With rev-vdW-DF2//r²SCAN+rVV10, we obtain for the reaction Zr(acac)4* → Zr vacancy + Zr(acac)4(g) at a top Zr atom (originally bonded to 6 F) on β-ZrF$_{4}$ ($\bar{1}$11) facet (1.80 nm² cell) (remark: not checked against measurements; a state may be metastable) a desorption energy (E$_{des}$) of the etch product of 1.91 eV. With r²SCAN+rVV10, we obtain for the reaction Al(CH3)3(g) + H* → Al(CH3)2* + CH4(g) (exchange with a surface group; the molecule's C atom bonds to the surface group's H atom, and the rest of the molecule stays on the surface) at a surface P atom on H:GaP(001)-2×2 (one H on each dimer, 1.18 nm² cell) a ΔE$_{ZPE}$ of the intrinsic activation barrier (adsorbed state → TS) of -0.05 eV, a zero-point correction to E$_{TS}$, with the separated reactants as the zero of energy of -0.01 eV, a ZPE contribution to the adsorption energy of the precursor state before reaction of 0.05 eV and a ΔZPE of reaction (separated reactants → separated products) of 0.08 eV. Calculations on perovskite KTaO3 ((001) film at -3% biaxial strain, space group P4mm, pseudocubic axes a ≤ b) with r²SCAN+rVV10 (remark: not checked against measurements; functionals give different space groups; the soft mode is very sensitive to the pseudopotentials) yield a point-charge polarization with formal ionic charges of 27.9 μC/cm². With ωB97X-D3(BJ), we obtain for gaseous WF5Cl⁻ (doublet, anion of: chloropentafluorotungsten) a smallest tungsten–fluorine internuclear separation (central atom to ligand) of 1.874 Å, a longest center-to-ligand W–F distance of 1.915 Å, a W–Cl distance of 2.365 Å, a smallest ∠(Cl–W–F) of 90 °, a widest angle at tungsten between W–Cl and W–F bonds of 180 ° and a narrowest F–W–F angle of 87 °.